DFT results

Calculations on a (11-20)-oriented ordered Cd0.5Zn0.5S surface (No. 160) (film thickness 4.0 Å) with PBEsol+D3(BJ) (remark: doubtful: it includes the strain energy of another functional's geometry) yield an E_surf of 0.5 J m⁻².

With PBE, we obtain for a (11-20)-oriented ordered In0.5Ga0.5P0.5Sb0.5 surface (No. 160) (film thickness 4.3 Å) an ionization potential of 5.2 eV.

With PW91, we obtain for a (100)-oriented VMnC surface (No. 119) (film thickness 7.9 Å) (remark: doubtful) a mean density of states in a window of roughly ±0.2 eV centred on E_F of 1.028 states/eV per atom.

Calculations on a (11-20)-oriented Cd2HgS2Te surface (No. 156) (film thickness 4.3 Å) with PBEsol yield an electron affinity χ of 3.7 eV.